DFT results

compound & functional & N-N distance in the transition state (breaking bond) [Å] & magnitude of the transition state's imaginary frequency (rigid slab) [cm-1] & net Bader charge on the adsorbate in the transition state [e] & zero-point correction to the forward barrier [eV] \\
\hline
elementary step N2H4* → 2NH2* on the Mo(110) surface & rev-vdW-DF2 & 1.79 & 548 & -0.21 & -0.10 \\